With r2SCAN, we obtain for InV<sub>2</sub>O<sub>5</sub> [Cmcm] a Curie temperature T<sub>C</sub> of 166 K, a magnon stiffness of 115 meV Å² and an exchange stiffness A of 1.4 pJ/m.
With r2SCAN, we obtain for Y5Zn2Te2 [Cmce] a Curie temperature T<sub>C</sub> of 25 K, a mean-field ordering temperature of 31 K and a Curie-Weiss temperature θ<sub>CW</sub> of 31 K.
With r2SCAN, we obtain for HfTiNb<sub>2</sub> [F-43m] a Curie temperature T<sub>C</sub> of 543 K.
Calculations on V<sub>2</sub>Ni<sub>3</sub>Ir<sub>4</sub> [C2/m] with r2SCAN yield a Curie temperature T<sub>C</sub> of 126 K, a mean-field ordering temperature of 164 K, a Curie-Weiss temperature θ<sub>CW</sub> of 152 K and an energy width of the spin-wave spectrum of 336 meV.
With r2SCAN, we obtain for V<sub>5</sub>Mo<sub>4</sub>Pd [P4/mmm] a Curie temperature T<sub>C</sub> of 180 K.
Calculations on SrLa<sub>3</sub>Mn<sub>4</sub>O<sub>12</sub> [Im-3m] with r2SCAN yield a Curie temperature T<sub>C</sub> of 481 K, a mean-field ordering temperature of 601 K, a Curie-Weiss temperature θ<sub>CW</sub> of 601 K, an energy width of the spin-wave spectrum of 133 meV, a magnon stiffness of 323 meV Å² and an exchange stiffness A of 8.3 pJ/m. In the lab, La0.75Sr0.25MnO3 (alloy, R-3c) shows a Curie temperature of 340 K (approximate).
Calculations on Sc<sub>5</sub>Mg<sub>2</sub>Fe<sub>2</sub> [Cmce] with r2SCAN yield a Curie temperature T<sub>C</sub> of 149 K, a mean-field ordering temperature of 483 K, a Curie-Weiss temperature θ<sub>CW</sub> of 483 K and an energy width of the spin-wave spectrum of 213 meV.
Calculations on Cr2PdC [R3m] with r2SCAN yield a Curie temperature T<sub>C</sub> of 571 K.
With r2SCAN+U, we obtain for KEu2I5 [P21/c] a Curie temperature T<sub>C</sub> of 1.5 K, a mean-field ordering temperature of 2.9 K, a Curie-Weiss temperature θ<sub>CW</sub> of 2.9 K, an energy width of the spin-wave spectrum of 0.38 meV, a magnon stiffness of 0.39 meV Å² and an exchange stiffness A of 0.01 pJ/m.
With r2SCAN, we obtain for Sr<sub>2</sub>RhZrO<sub>6</sub> [Fm-3m] a Curie temperature T<sub>C</sub> of 229 K, a mean-field ordering temperature of 319 K, a Curie-Weiss temperature θ<sub>CW</sub> of 319 K, a magnon stiffness of 526 meV Å² and an exchange stiffness A of 1.6 pJ/m.
Calculations on VNiRh<sub>2</sub> [P4/mmm] with r2SCAN yield a Curie temperature T<sub>C</sub> of 141 K, a mean-field ordering temperature of 149 K, a Curie-Weiss temperature θ<sub>CW</sub> of 149 K and an energy width of the spin-wave spectrum of 221 meV.
With r2SCAN, we obtain for filled skutterudite YbCo<sub>4</sub>P<sub>12</sub> a Curie temperature T<sub>C</sub> of 47 K, a mean-field ordering temperature of 54 K, a Curie-Weiss temperature θ<sub>CW</sub> of 54 K and an energy width of the spin-wave spectrum of 163 meV.